When the first intermediate in the aqueous cleavage of the Si-H bond of Si(OH)3-H by acid hydrolysis with H3O⁺ (3 further explicit waters, etchant at 1 mol/L, associative path; at this point: adduct) is calculated with ωB97M-V/SMD//B3LYP-D4, the Wiberg index of the scissile Si–H bond to the leaving group is 0.83, the IAO charge on the central Si atom is 1.66 e and the IAO partial charge of the leaving hydrogen atom is -0.22 e.

We ran ωB97M-V/SMD//B3LYP-D4 on the second transition state in the aqueous oxidation of the Si-H bond of SiF3-H by ClO⁻ (3 further explicit waters, etchant at 1 mol/L, multistep oxidation; at this point: Si-O forms) and found that its Wiberg index of the scissile Si–H bond to the leaving group is 0.78, its IAO charge on the central Si atom is 1.75 e, its IAO partial charge of the leaving hydrogen atom is -0.25 e and its Wiberg bond index (WBI) for the incipient Si–O bond is 0.08.